Within r2SCANh, monoclinic lithium platinum oxide Li2PtO3 (C2/m) is found to have a magnetic moment per atom of 0.00 μB per atom.
Within r2SCAN+rVV10, Si4BC4S (P3m1) is found to have a magnetic moment per atom of 0.00 μB per atom.
Within r2SCAN+rVV10, trigonal Th4Si3Cl2 (P-3m1) is found to have a magnetic moment per atom of 0.00 μB per atom.
Within r2SCAN meta-GGA, tetragonal Er2O6S (I-42m) (remark: 4f moments left out) is found to have a magnetic moment per atom of 0.00 μB per atom.